First-principles data

YMg₁₅ScSi₇O₃₂ in Cm, No. 8 was studied in r2SCAN0, where its formation energy from the elements equals -3.1 eV/atom.

TiCoGe in P4/nmm was studied in DFT-r2SCAN, where its mass density equals 7.08 g/cc, its cohesive energy of the solid equals 4.96 eV/atom and its density of states at the Fermi level equals 0.364 per eV per atom.